Calculated properties

According to DFT-r2SCAN, an O atom (of a hydroxyl; neighbours Zn at 2.04 Å (which has 6 O), Zn at 2.06 Å (4 O), In at 2.24 Å (6 O); H at 0.975 Å; 0.98 Å from the defect) at interstitial H (charge +1; as a hydroxyl; nearest metals Zn at 2.4 Å, Zn at 2.5 Å, Ga at 2.6 Å, In at 2.8 Å and Zn at 2.8 Å) in a-InGaZnO₄ model prepared by cooling at 270 K/ps (remark: such values missed their lab check; a learned potential made the glass; includes a lasting rearrangement of the glass) has a quadrupole coupling C_Q of ¹⁷O of -5.65 MHz and a field-gradient asymmetry η of 0.39.